According to DFT-HSE06, N on O's site in a stack of monoclinic HfO2(001) between Ti3AlC(001) electrodes (1.7 Å from the electrode's outer plane at interface 1, at a site bonded to 2 Hf + 1 Ti, 7.5×10¹³ per cm²) (remark: one site in one model; the defect moves or rebonds away from this site; run without spin; not checked against measurements) has a defect formation energy at the electrode Fermi level, referenced to N2 and O2 molecules of 2.47 eV. According to RPBE + Boltzmann transport, LuOs2Si2 (space group I4/mmm) (remark: the same calculation in r2SCAN missed its lab check) has an electron mean free path in the a direction at 295 K, as the ρλ product over the electron-phonon resistivity of 6.21 nm, an electron mean free path λ along c at 295 K, from the ρλ product and the phonon-limited resistivity of 5.48 nm, a λe along a (current-weighted, T = 295 K) of 6.83 nm and a current-weighted electron mean free path along the c axis at 295 K of 5.82 nm.